First-principles data

- α-cristobalite SiO2(101) with 4.9 single silanols per nm², band of the antisymmetric C-H stretch of CH3 bonded to Si (6 modes per cell) at the reacting site after the step O-H* + SiMe3(NMe2) → O-SiMe3* + HNMe2, 1.6 nm² cell: HSE06-D3(BJ) (remark: such values missed their lab check in r2SCAN+rVV10; the product may have lower forms) intensity-weighted average harmonic wavenumber 3126 cm⁻¹